Simulation summary

tetragonal CdHgSeTe in P-4m2, no. 115; r²SCAN; enthalpy of formation -0.4 eV/atom
triclinic GaIn<sub>2</sub>Zn<sub>2</sub>Ge in P1, no. 1; HSE06; enthalpy of formation 0.1 eV/atom